Calculated properties

MoRu2 (space group Cmcm, #63)
functional: r²SCAN
magnetic moment: 0.00 Bohr magnetons per atom

SrMn23F48 (space group P1, #1)
functional: r²SCAN+U
magnetic moment: 0.07 Bohr magnetons per atom

NiAs-type nickel bismuthide
functional: r²SCAN+rVV10
magnetic moment: 0.00 Bohr magnetons per atom

CsSnSbTe3 (space group P3m1)
functional: r²SCAN+rVV10
magnetic moment: 0.00 Bohr magnetons per atom

Dy2Mo3O12 (space group P-42_1m, #113)
functional: HSE06
remark: 4f moments left out
magnetic moment: 0.00 Bohr magnetons per atom

ZrNb2C3 (space group Immm)
functional: r²SCAN
magnetic moment: 0.00 Bohr magnetons per atom

Ag3TeS (space group P2_1/c, #14)
functional: r²SCAN+rVV10
magnetic moment: 0.00 Bohr magnetons per atom

ThCr2Si2-type BaCo2As2
functional: r²SCAN+rVV10
magnetic moment: 0.00 Bohr magnetons per atom

Ge2Te3 (space group P-1, #2)
functional: r²SCAN
magnetic moment: 0.00 Bohr magnetons per atom

LiMg8Ge4 (space group Pm-3m, #221)
functional: r²SCAN+rVV10
magnetic moment: 0.00 Bohr magnetons per atom

Sb4SeS2 (space group R-3m, #166)
functional: optB88-vdW
magnetic moment: 0.00 Bohr magnetons per atom

YGe3 (space group Pm-3m, #221)
functional: r²SCAN
magnetic moment: 0.00 Bohr magnetons per atom